Simulation summary

The reaction SnCl4(g) → SnCl3* + Cl* (dissociative adsorption) at the two atoms of one dimer (bare Ge and bare Ge) on otherwise H-terminated Si(001)-(2×1) (2.36 nm² supercell) was studied in r2SCAN+rVV10, where its formed Sn-Ge bond length in the final state (FS) equals 2.61 Å and its formed Cl-Ge bond length in the final state (FS) equals 2.18 Å.